| Compound | Space group | System | Theory | Remark | Result |
|---|---|---|---|---|---|
| LaSb5O12 | R-3m, rhombohedral | - | PW91 | - | calculated bandgap 3.06 eV |
| CrTiNbN3 | P3m1, trigonal | - | PET-OMat-S (machine-learned potential) | - | frequency of the lowest Γ-point optical mode (negative values denote imaginary frequencies) 115.3 cm⁻¹ |
| In2Ga5As7 | R3m, rhombohedral | (0001)-plane biaxial strain: +2% | GFN1-xTB (tight binding) | - | volume 25.1 A^3/atom |
| B4SbP3 | P-43m, cubic | (110)-plane biaxial strain: +3% | PET-OMat-S (machine-learned potential) | - | E_strained − E_unstrained 23.72 meV per atom; mean in-plane stress (negative in compression) 9.152 GPa |
| Cd6S5Te | P3m1, trigonal | (0001)-plane biaxial strain: -2.25% | MACE-MPA-0 (machine-learned potential) | - | E_strained − E_unstrained 6.885 meV per atom; mean in-plane stress (negative in compression) -1.784 GPa |
| GaAlCO | P3m1, trigonal | uniaxially strained by +1.2% along [0001] | MACE-MPA-0 (machine-learned potential) | doubtful: it relaxed to a cell whose proportions differ from the given one's by over 8% | frequency of the lowest Γ-point optical mode (negative values denote imaginary frequencies) 128.5 cm⁻¹ |
| InGaAl2O6 | R3 | -1.2% biaxial strain in the (0001) plane | PBE+D3(BJ) | - | volume 9.7 A^3/atom |
| InScO3 | P3m1, trigonal | - | DFT-PBE | doubtful: it includes the strain energy of another functional's geometry | heat of formation -2.33 eV atom⁻¹ |
| MnFeNi6 | P4/mmm, tetragonal | uniaxially strained by +1.6% along [001] | MEAM (force field) | - | E_strained − E_unstrained 1.449 meV per atom; applied uniaxial stress (σ > 0 for tension) 2.602 GPa |
| Al4Se3S | P3m1 | - | rev-vdW-DF2 | - | calculated bandgap 1.25 eV |
| Fe2Co2Ni | I4mm, tetragonal | - | rSCAN | doubtful: it includes the strain energy of another functional's geometry | heat of formation 0.13 eV atom⁻¹ |
| Ru3PtNiSi5 | P4mm | - | PET-OMat-S (machine-learned potential) | - | heat of formation -0.45 eV atom⁻¹ |